Simulation summary

When Sb₂STe₂ in R3m, rhombohedral is calculated with PBE+D3(BJ), the directionally averaged hole effective mass (harmonic mean) is 0.181 m₀, the Voigt–Reuss–Hill shear modulus is 25.26 GPa, the polycrystalline Young's modulus (Hill) is 63.01 GPa, the C11 is 85.48 GPa and the C12 is 26.37 GPa. We ran PBEsol on InAlO₃ in P6₃/mmc, hexagonal (+1.5% biaxial strain in the (0001) plane) and found that its directionally averaged hole effective mass (harmonic mean) is 1.384 m₀, its strain energy is 4.575 meV per atom and its average in-plane stress (σxx + σyy)/2 (tensile > 0) is 4.583 GPa.